[r2SCAN] a-Co58Nb18Al7Si17 (at.%) (remark: a learned potential made the glass; some cells are partly ordered): harmonic heat capacity (100 K) = 0.218 J/(g K), harmonic heat capacity (150 K) = 0.301 J/(g K), harmonic heat capacity (200 K) = 0.348 J/(g K), harmonic heat capacity (250 K) = 0.374 J/(g K), harmonic heat capacity (300 K) = 0.390 J/(g K), harmonic heat capacity (400 K) = 0.408 J/(g K)
[r2SCAN+rVV10] non-crystalline (SnO2)0.522(GeO2)0.217(In2O3)0.087(ZnO)0.174 (remark: a learned potential made the glass): harmonic heat capacity (100 K) = 0.170 J/(g K), harmonic heat capacity (150 K) = 0.253 J/(g K), harmonic heat capacity (200 K) = 0.318 J/(g K), harmonic heat capacity (250 K) = 0.366 J/(g K), harmonic heat capacity (300 K) = 0.402 J/(g K), harmonic heat capacity (400 K) = 0.449 J/(g K)
[r2SCAN+rVV10] non-crystalline (Al2O3)0.57(Bi2O3)0.43 (remark: a learned potential made the glass): harmonic heat capacity (100 K) = 0.154 J/(g K), harmonic heat capacity (150 K) = 0.222 J/(g K), harmonic heat capacity (200 K) = 0.277 J/(g K), harmonic heat capacity (250 K) = 0.320 J/(g K), harmonic heat capacity (300 K) = 0.353 J/(g K), harmonic heat capacity (400 K) = 0.397 J/(g K)
[r2SCAN] a-Ni57Fe33B10 (at.%) (remark: a learned potential made the glass): harmonic heat capacity (100 K) = 0.238 J/(g K), harmonic heat capacity (150 K) = 0.327 J/(g K), harmonic heat capacity (200 K) = 0.377 J/(g K), harmonic heat capacity (250 K) = 0.405 J/(g K), harmonic heat capacity (300 K) = 0.423 J/(g K), harmonic heat capacity (400 K) = 0.442 J/(g K)